Simulation summary

Formula	Space group	Functional	Average nearest-neighbor distance around La (CN = 6) [Å]	Average nearest-neighbor distance around Y (CN = 6) [Å]
lanthanum yttrium tantalum oxide (LaYTa₂O₈)	Cm, #8	GGA-PBEsol	2.389	2.280